First-principles data

YPt2Al2 (I4/mmm); DFT (r2SCAN); DOS at EF 0.50 per eV per atom
TaNbAu (P21/m); DFT (r2SCAN); small-sphere absorption in water over the 400–700 nm range 13 μm²/μm³; small-sphere absorption in water over the 700–1350 nm range 3.7 μm²/μm³
Na4CrO5 (I4); r²SCAN shifted to the HSE06 gap; no(589 nm) 2.36; refractive index at 589 nm for light polarized along c 1.94
BaSrPt (C2/m); r²SCAN+rVV10; DOS at EF 0.37 per eV per atom
Tl2AgCuBr6 (P21/c); r²SCAN+U+rVV10; nearest-neighbour Cu–Br distance 2.42 Å; nearest-neighbour Ag–Br distance 2.57 Å; nearest-neighbour Tl–Br distance 3.38 Å
BaHI3O9 (P21/c); DFT (r2SCAN); energy above the hull (EAH) 0.0 meV/atom; E_coh 3.31 eV/atom; calculated density 5.08 g/cm^3; formation energy E_f calculated with spin–orbit coupling (SOC) -0.888 eV/atom
NaAgUS3 (P21/m); DFT (r2SCAN); formation energy per atom -1.32 eV/atom
Y2Pd4P3 (I-4m2); DFT (r2SCAN); Im ε_inter at ħω = 3 eV 12; Im ε_inter at ħω = 5 eV 6.9
Cs3UNp2S6 (C2/m); r²SCAN+rVV10; Np 5f PDOS per atom integrated over occupied states 4.1; Np 5f-band center vs. EF (occupied states) -1.24 eV; S 3p PDOS per atom integrated over occupied states 4.8; S 3p-band center vs. EF (occupied states) -3.76 eV
BaYZn2 (P4/mmm); DFT (r2SCAN); small-sphere absorption in water over the 400–700 nm range 24 μm²/μm³; small-sphere absorption in water over the 700–1350 nm range 7.7 μm²/μm³
C6H5ClN2O (P21/c); hybrid DFT (HSE06); calculated E_gap 4.86 eV
CuMnAsO6 (P-31c); r²SCAN+U; As 4p PDOS per atom integrated over occupied states 1.1; As 4p-band center vs. EF (occupied states) -5.94 eV; O 2p PDOS per atom integrated over occupied states 4.9; O 2p-band center vs. EF (occupied states) -3.27 eV
LiGd2RhO6 (P21/c); DFT (r2SCAN); calculated full band gap of the gapped spin channel 3.05 eV
RbInAl2Cl8 (R-3); r²SCAN+rVV10 shifted to the HSE06 gap; no(589 nm) 1.75; refractive index at 589 nm for light polarized along c 1.74
V2W2Mo3 (C2/m); DFT (r2SCAN); plasma frequency ωp 6.55 eV; Fermi-surface rms average of vF 7.14 ×10⁵ m/s; λ × ρ0 8.80 ×10⁻¹⁶ Ω m²; lowest Drude plasma frequency 6.20 eV; Drude plasma energy (maximum over directions) 6.97 eV; product of resistivity and electron mean free path along the most favourable axis 7.99 ×10⁻¹⁶ Ω m²
TiPdIn2 (P4/mmm); DFT (r2SCAN); Bader volume averaged over Ti sites 14.1 Å^3; Bader volume averaged over Pd sites 18.4 Å^3; Bader volume averaged over In sites 20.3 Å^3